[SG4] B2AsSb (#160): elastic constant C33 = 291.7 GPa, elastic constant C44 = 90.09 GPa, Poisson's ratio (Hill average) = 0.180, Vickers hardness (empirical estimate) = 15.09 GPa, longitudinal speed of sound in a polycrystal = 6.645 km/s, transverse speed of sound in a polycrystal = 4.153 km/s
[DFT (PBEsol)] Ti3Rh6In2Sn (#71): volume = 15.2 Å³ per atom
[PET-OMat-S (machine-learned potential)] Pb4SnSe2Te3 (#44) (remark: without LO-TO splitting): highest zone-center phonon = 127 cm⁻¹
[HSEsol] KLaTi2O6 (#38), in the unit cell of KLaZr2O6: theoretical smallest direct gap = 4.428 eV
[GW (G0W0 from HSE06)] Mg2AgAlTe4 (#121), -1.5% equibiaxial strain in (100), other strain components zero: theoretical smallest direct gap = 3.279 eV
[r2SCAN+rVV10] Sr2Mg2ZnAu3In4 (#8) (remark: doubtful: it includes the strain energy of another functional's geometry): formation energy = -0.51 eV per atom
[LDA (VWN)] VW4S6Se4 (#156): density of states within about 0.4 eV of the Fermi level = 0.499 states/eV per atom, largest spin moment on one atom = 0.001 μB
[DFT (PBEsol)] Hf2ZrWNi2Si6 (Cm) (remark: doubtful: the average over energy may be far from the value at the Fermi level itself, and can even change the other way): density of states within about 0.4 eV of the Fermi level = 0.545 states/eV per atom